Simulation summary

compound & symmetry & system & functional & remark & result \\
\hline
KIn2ClBr2 & I4/mmm & - & DFT-PBEsol & - & effective mass of electrons 0.30 m_e \\
In3Ga3PSb5 & Pmm2 & neutral Ga-on-Sb antisite (site 2 of 3), 24-atom cell, from the pure elements & hybrid DFT (HSE06) & doubtful: it includes the strain energy of another functional's geometry & formation energy 1.74 eV \\
Y$_{4}$Sc$_{3}$InN$_{8}$ & R3m, no. 160 & neutral copper interstitial defect, 48-atom host supercell, chemical potentials taken from the elemental phases & TM & doubtful: it includes the strain energy of another functional's geometry & formation energy 4.08 eV \\
WCoPt & Imm2, no. 44 & neutral tungsten-on-platinum antisite defect, 27-atom host supercell, chemical potentials taken from the elemental phases & DFT-PBEsol & - & formation energy 1.21 eV \\